First-principles data

According to DFT-HSE06, Cd substituting for Ti in Ti3AlC (R-3m) (1 in 21) has a N(E) within ~0.4 eV of EF of 0.445 states/eV per atom.
At the DFT-PBEsol level, SnC (C2/m) shows a N(E) within ~0.4 eV of EF of 0.276 states/eV per atom.
At the DFT-HSE06 level, a neutral aluminum-on-rhodium antisite in LaRhPd₂Al₄ (R3̄m) (32 atoms per supercell) shows a N(E) within ~0.4 eV of EF of 0.364 states/eV per atom.
According to BEEF-vdW, TiAl₃ (I4/mmm) has a N(E) within ~0.4 eV of EF of 0.391 states/eV per atom.
At the DFT-PBEsol level, iron incorporated on the cobalt sublattice in Sr₂CoO₂Cl₂ (I4/mmm) (1 in every 5 substituted) shows a N(E) within ~0.4 eV of EF of 0.417 states/eV per atom, a spin polarization ratio near the Fermi energy of -80.51 %, a total magnetization of the cell of 13.16 μB and a maximum local spin moment of 3.124 μB.
At the DFT-HSE06 level, manganese incorporated on the nickel sublattice in Zr₄NiGa (I422) (1 in every 4 substituted) shows a N(E) within ~0.4 eV of EF of 0.788 states/eV per atom, a spin polarization ratio near the Fermi energy of 0.41 %, a total magnetization of the cell of 1.603 μB and a maximum local spin moment of 3.684 μB.
According to DFT (LDA), lead incorporated on the indium sublattice (site 2 of 3) in Pt₃In₂ (P6₃/mmc) (1 in every 16 substituted) has a N(E) within ~0.4 eV of EF of 0.235 states/eV per atom.
At the N12 level, chlorine incorporated on the oxygen sublattice in PtCoO₂ (R3̄m) (1 in every 14 substituted) shows a N(E) within ~0.4 eV of EF of 0.433 states/eV per atom.
According to v2-sregTM, Hf₃Zr₃Ti₂N₈ (Cm) has a N(E) within ~0.4 eV of EF of 0.368 states/eV per atom.
According to WC, yttrium incorporated on the scandium sublattice (next to 1 Fe, 6 Sc and 7 Zn) in Sc₆FeZn₅ (C2/m) (1 in every 12 substituted) has a N(E) within ~0.4 eV of EF of 0.728 states/eV per atom.
At the DFT-PBEsol level, gallium incorporated on the cobalt sublattice in L12 VCo₃ (1 in every 24 substituted) shows a N(E) within ~0.4 eV of EF of 0.954 states/eV per atom.
According to r²SCAN+D3(BJ), nitrogen incorporated on the carbon sublattice (site 2 of 2) in Ti₄C₃S (P6₃/mmc) (dopant: N, 5.56%) has a N(E) within ~0.4 eV of EF of 0.302 states/eV per atom.
At the DFT-r2SCAN level, Ti₄TaNb₃C₈ (C2/m) shows a N(E) within ~0.4 eV of EF of 0.297 states/eV per atom.
At the DFT-PBEsol level, NbP₄ (C2/c) shows a N(E) within ~0.4 eV of EF of 0.402 states/eV per atom.
At the DFT-r2SCAN level, Ni substituting for Zn (site 4 of 5) in Sr2PtZn7 (C222) (1 in 21) shows a N(E) within ~0.4 eV of EF of 0.468 states/eV per atom.
According to DFT (LDA), Zr₄InC₂Se (P6̄m2) has a N(E) within ~0.4 eV of EF of 0.267 states/eV per atom.
According to DFT-PBEsol, Ba₄Cu₃O₆Se (Im3̄m) has a N(E) within ~0.4 eV of EF of 0.166 states/eV per atom.
According to r²SCAN+SOC, a neutral vacancy on the lanthanum sublattice (next to 16 Al) in La₂AuAl₇ (P4mm) (40 atoms per supercell) has a N(E) within ~0.4 eV of EF of 0.300 states/eV per atom.
According to DFT-HSE06, a neutral vacancy on the oxygen sublattice (3-fold site) in PtAgBi₂O₆ (R3) (30 atoms per supercell) (remark: doubtful: the average over energy may be far from the value at the Fermi level itself, and can even change the other way) has a N(E) within ~0.4 eV of EF of 0.256 states/eV per atom.
According to DFT-HSE06, Ni₅GeS₂ (I4/mmm) has a N(E) within ~0.4 eV of EF of 0.410 states/eV per atom.
At the HSEsol level, Au₈Ga₃Sn₂ (C2/m) shows a N(E) within ~0.4 eV of EF of 0.255 states/eV per atom.
According to r²SCAN+SOC, Ba3YNb2O9 (P-3m1) has a N(E) within ~0.4 eV of EF of 0.230 states/eV per atom.
According to HISS, a neutral Al vacancy (next to 8 Al and 4 Mo) in Mo4NiCuAl10 (Pmmm) (32-atom cell) has a N(E) within ~0.4 eV of EF of 0.342 states/eV per atom, a spin polarization ratio near the Fermi energy of -33.06 %, a total magnetization of the cell of 3.456 μB and a maximum local spin moment of 1.030 μB.
At the DFT-HSE06 level, TiWMo₂Si₈ (P4/mmm) shows a N(E) within ~0.4 eV of EF of 0.165 states/eV per atom.
At the r²SCAN+SOC level, Cd substituting for Ga (site 2 of 3) in MnGa6 (Cmcm) (1 in 24) shows a N(E) within ~0.4 eV of EF of 0.313 states/eV per atom.
At the rVV10 level, SnPt₃S₅Te₃ (P1) shows a N(E) within ~0.4 eV of EF of 0.258 states/eV per atom.
According to DFT-PBEsol, silver incorporated on the platinum sublattice (12-fold site) in Pt₅InGe (P4/mmm) (1 in every 20 substituted) has a N(E) within ~0.4 eV of EF of 0.380 states/eV per atom.
According to r²SCAN+SOC, tantalum incorporated on the titanium sublattice in Cu3Au-type TiPt₃ (1 in every 8 substituted) has a N(E) within ~0.4 eV of EF of 0.834 states/eV per atom.
According to r²SCAN+SOC, a neutral N interstitial in Ti6VSb2 (P-62m) (27-atom cell) has a N(E) within ~0.4 eV of EF of 0.906 states/eV per atom.
According to DFT-HSE06, Pd substituting for Cu in Ni2CuAl3 (P4/mmm) (1 in 4) has a N(E) within ~0.4 eV of EF of 0.229 states/eV per atom.
At the DFT-r2SCAN level, N substituting for C (next to 4 Ge) in Ge6Si5C3 (Cm) (1 in 6) shows a N(E) within ~0.4 eV of EF of 0.098 states/eV per atom.
At the optB88-vdW level, W₂Ru₃Pt (P1) shows a N(E) within ~0.4 eV of EF of 0.969 states/eV per atom.